Simulation summary

According to r²SCAN+rVV10, RhSbTeO6 (P-1) has a volumetric mass density of 6.94 g/cm³, an energy relative to competing phases of 24 meV/atom and a cohesive energy of the solid of 4.39 eV atom⁻¹.
According to DFT-r2SCAN, Fe3Ni4 (I4/mmm) has a volumetric mass density of 8.53 g/cm³, an energy relative to competing phases of 84 meV/atom, a cohesive energy of the solid of 4.69 eV atom⁻¹ and a DOS at the Fermi level of 0.75 per eV per atom.
According to r²SCAN+rVV10, LaGa2P3 (Pmm2) (no spin) has a volumetric mass density of 4.59 g/cm³, a cohesive energy of the solid of 4.37 eV atom⁻¹ and a DOS at the Fermi level of 0.024 per eV per atom.
According to DFT-r2SCAN, Sc3RhB2 (Pbcm) has a volumetric mass density of 4.78 g/cm³, an energy relative to competing phases of 58 meV/atom, a cohesive energy of the solid of 5.75 eV atom⁻¹ and a DOS at the Fermi level of 0.60 per eV per atom.
According to DFT-r2SCAN, YO2 (I4/mmm) has a volumetric mass density of 5.22 g/cm³, an energy relative to competing phases of 235 meV/atom, a cohesive energy of the solid of 6.26 eV atom⁻¹ and a DOS at the Fermi level of 0.20 per eV per atom.
At the DFT-r2SCAN level, Bi2ZrO6 (P312) shows a volumetric mass density of 7.64 g/cm³, an energy relative to competing phases of 110 meV/atom and a cohesive energy of the solid of 4.90 eV atom⁻¹.
According to DFT-r2SCAN, CoBe2 (P6/mmm) (no spin) has a volumetric mass density of 5.13 g/cm³, a cohesive energy of the solid of 4.28 eV atom⁻¹ and a DOS at the Fermi level of 0.419 per eV per atom.
According to DFT-r2SCAN, LiSiBO4 (I-4) has a volumetric mass density of 2.77 g/cm³, an energy relative to competing phases of -8 meV/atom and a cohesive energy of the solid of 6.14 eV atom⁻¹.
According to DFT-r2SCAN, MnAl2Sn (P1) has a volumetric mass density of 4.80 g/cm³, an energy relative to competing phases of 49 meV/atom, a cohesive energy of the solid of 3.57 eV atom⁻¹ and a DOS at the Fermi level of 0.30 per eV per atom.
According to DFT-r2SCAN, Sr3YScAs4 (P2_1/m) has a volumetric mass density of 4.43 g/cm³, an energy relative to competing phases of 50 meV/atom and a cohesive energy of the solid of 4.25 eV atom⁻¹.
According to r²SCAN+rVV10, Ag2CuSbO4 (P2/c) (no spin) has a volumetric mass density of 7.17 g/cm³, a cohesive energy of the solid of 3.92 eV atom⁻¹ and a DOS at the Fermi level of 0.08 per eV per atom.
According to DFT-r2SCAN, YSc(BO3)2 (R-3) has a volumetric mass density of 3.83 g/cm³, an energy relative to competing phases of 11 meV/atom and a cohesive energy of the solid of 7.07 eV atom⁻¹.